r2SCAN meta-GGA gives Al7Sb5As2 (R3m) ((0001)-plane biaxial strain: +1%) an a-axis lattice constant of 4.315 Å, a length of lattice vector c of 72.95 Å, a D_calc of 4.013 g/cm³, an avg. NN distance r_NN of 2.597 Å, a minimum first-shell coordination distance d_min of Sb of 2.655 Å and a maximum distance from Sb to its first-shell neighbors of 2.673 Å.
HSE06 hybrid DFT gives MnGe2 (I4/mcm) (remark: doubtful: it includes the strain energy of another functional's geometry) a formation energy from the elements of 0.3 eV per atom.
vdW-DF gives Sn4Zn4Te3Se5 (Cm) a density of states N(E) averaged over approximately E_F ± 0.4 eV of 0.097 states/eV per atom.
r2SCAN meta-GGA gives BaLuCr2O6 (P1) a net magnetization of 0.5 μB per atom.
DFT (PBEsol) predicts that TiVAl (I4mm) has a density of states N(E) averaged over approximately E_F ± 0.2 eV of 1.220 states/eV per atom, a Fermi-surface average of v_F of 2.051 10⁵ m/s, a degree of spin polarisation around E_F of 13.13 % and a max. atomic spin moment m_s of 0.423 μ_B.
PET-MAD-S 1.6 (machine-learned potential) predicts that lithium hexafluorotantalate (LiTaF6) (P42/mcm) has a bulk modulus B_0 of 36 GPa.
PET-OMat-S (machine-learned potential) predicts that Ag5GaAs (P4/mmm) has a bulk modulus B_0 of 71 GPa.
CHGNet 0.3.0 (machine-learned potential) predicts that Cu4AlInS6 (Cm) (+1% strain applied along the [001] axis) has an energy difference ΔE with respect to the unstrained lattice of 0.230 meV per atom and a longitudinal stress in uniaxial tension (+) or compression (−) of 0.405 GPa.